DFT results

r²SCAN molecular dynamics run on amorphous SiO₂ with fluorine, reconstructed, one impact of a neutral 50 eV Ar atom, incident at 30° from the normal, on a line that passes 1.22 Å from F at the top and 0.88 Å from O 3.1 Å below the top, slab at 0 K, depths below the host's highest atom, negative above it (remark: one trajectory, not a mean; a learned potential made the glass) finished: depth of the incident particle at 0.8 fs = -3.09 Å, depth of the incident particle at 5 fs = -2.53 Å, depth of the incident particle at 9.2 fs = -1.97 Å, depth of the incident particle at 13.5 fs = -1.42 Å, depth of the incident particle at 18.2 fs = -0.91 Å, depth of the incident particle at 23 fs = -0.46 Å
r²SCAN-D4//ωB97X-D3(BJ) run on gas-phase dissociative electron attachment e⁻ + Pt(MeCp)Me2(NH2) → PtMe2(NH2) + MeCp⁻ (remark: not checked against measurements) finished: thermochemical onset at 0 K = 0.85 eV
r²SCAN+rVV10 run on wurtzite-structure GaN containing 25 at.% beryllium and 25 at.% silicon relative to total cations, zero stress, one Ga₂₄Be₁₂Si₁₂N₄₈ SQS supercell, coherent switching path through the planar layered-hexagonal structure (remark: not checked against measurements) finished: switching barrier Eb = 487.5 meV per formula unit, relative energy of the reversed state (initial state = 0, dopants not redistributed) = -1.1 meV per formula unit, Ps = ΔP/2 along the c axis = 147.1 μC cm⁻²
r²SCAN-D4//ωB97X-D3(BJ) run on the product complex of the gas-phase ligand exchange RuOF4 + TiCl4 → RuOClF3 + TiCl3F, singlet (remark: not checked against measurements) finished: enthalpy relative to the separated reactants at 298 K = -74.4 kJ/mol